Calculated properties

missing O atom near the interface of amorphous Al₂O₃ with amorphous InGa₃Zn₂O₈, 6.5 Å into the amorphous InGa3Zn2O8 from interface 2, at a site bonded to 1 Ga + 2 In + 1 Zn / TASK (remark: one site in one model; a metastable level in HSE06; the same calculation in HSE06 missed its lab check) / +1/0 CTL referenced to the VBM of amorphous InGa₃Zn₂O₈ 1.23 eV
oxygen-vacancy–sulfur complex near the interface of an amorphous HfO₂ film on amorphous InGa₃Zn₂O₈, 0.7 Å into the amorphous InGa3Zn2O8 from interface 1 / HISS (remark: one site in one model; the glass itself may hold the carrier; includes a wider rearrangement of the stack; the same calculation in HSE06 missed its lab check) / +4/0 CTL referenced to the VBM of amorphous InGa₃Zn₂O₈ 2.89 eV